{"formula": "Ti4ON4", "sg": "I4/mmm", "xc": "r2SCAN meta-GGA", "shear modulus [GPa]": 146, "Young's modulus [GPa]": 368}
{"formula": "Be2WSiN4", "sg": "R3m", "xc": "r2SCAN meta-GGA", "shear modulus [GPa]": 171, "Young's modulus [GPa]": 420}